DFT results

At the LAK level, Zr2Si [I4/mcm] shows a N(E) within ~0.2 eV of E_F of 0.431 states/eV per atom.
According to LDA (VWN), Sc3CoPt2 [P4/mmm] has a N(E) within ~0.2 eV of E_F of 0.631 states/eV per atom, a DOS spin polarization near E_F of -4.65 % and a maximum local spin moment of 0.372 Bohr magnetons.
According to LDA, VRh3 [Pm-3m] (+2.4% biaxial strain in the (111) plane) has a N(E) within ~0.2 eV of E_F of 0.616 states/eV per atom, an average Fermi velocity of 4.762 10⁵ m/s, a strain energy of 29.33 meV per atom and a mean in-plane stress σ_∥ (positive = tensile) of 14.31 GPa.
According to GGA-PBEsol, Fe2OsB3 [R32] has a N(E) within ~0.2 eV of E_F of 0.384 states/eV per atom, a Hill shear modulus of 184.8 GPa, a polycrystalline Young's modulus (Hill) of 466.6 GPa, an elastic modulus C11 of 514.9 GPa, an elastic modulus C12 of 202.3 GPa and an elastic modulus C13 of 210.5 GPa.
According to TM, ScV2Si4 [I4/mmm] (at 8 GPa) has a N(E) within ~0.2 eV of E_F of 0.604 states/eV per atom.
At the r2SCAN-L level, WMoAuAl5 [Pmm2] shows a N(E) within ~0.2 eV of E_F of 0.191 states/eV per atom.
According to GGA-PBEsol, Fe3CoPt2Ni2 [Pmmm] (uniaxial [100] strain of +1.5%, laterally clamped) has a N(E) within ~0.2 eV of E_F of 0.773 states/eV per atom, a DOS spin polarization near E_F of -42.87 %, a maximum local spin moment of 2.809 Bohr magnetons, a strain energy of 2.536 meV per atom and a uniaxial normal stress (compression negative) of 4.693 GPa.
According to vdW-DF, La3RuGa [Fmmm] (shear strain of +3% between the [001] and [100] directions) has a N(E) within ~0.2 eV of E_F of 0.767 states/eV per atom.
At the r2SCAN+D3(BJ) level, 6R-TaS2 [R3m] (shear strain of +2.4% between the [11-20] and [0001] directions) shows a N(E) within ~0.2 eV of E_F of 0.563 states/eV per atom, a strain energy of 0.546 meV per atom and a stress in shear of 0.388 GPa.
At the vdW-DF-cx level, MgIn2 [I4/mmm] ([110] axis strained uniaxially by +1.5%) shows a N(E) within ~0.2 eV of E_F of 0.444 states/eV per atom, an average Fermi velocity of 11.07 10⁵ m/s, a strain energy of 0.293 meV per atom and a uniaxial normal stress (compression negative) of 0.349 GPa.
At the BEEF-vdW level, Au2Cu3 [I4/mmm] shows a N(E) within ~0.2 eV of E_F of 0.294 states/eV per atom.
At the r²SCAN level, Ta2CrFeRu2 [C2/m] ([100] axis strained uniaxially by +3%) (remark: doubtful) shows a N(E) within ~0.2 eV of E_F of 1.095 states/eV per atom, a DOS spin polarization near E_F of -17.73 %, a maximum local spin moment of 2.558 Bohr magnetons, a strain energy of 6.239 meV per atom and a uniaxial normal stress (compression negative) of 4.616 GPa.
According to GGA-PBEsol, Co2B3 [P63/mmc] has a N(E) within ~0.2 eV of E_F of 0.477 states/eV per atom, a Hill shear modulus of 105.8 GPa, a polycrystalline Young's modulus (Hill) of 282.1 GPa, an elastic modulus C11 of 325.1 GPa, an elastic modulus C12 of 242.4 GPa and an elastic modulus C13 of 213.7 GPa.
According to LDA, Au2InBi [Pmmm] has a N(E) within ~0.2 eV of E_F of 0.410 states/eV per atom and an average Fermi velocity of 10.80 10⁵ m/s.
At the r2SCAN+D3(BJ) level, TaPtS2Te2 [P2/m] shows a N(E) within ~0.2 eV of E_F of 0.599 states/eV per atom.
According to HSE06, TaW5Mo4 [P4/mmm] (remark: doubtful) has a N(E) within ~0.2 eV of E_F of 0.340 states/eV per atom.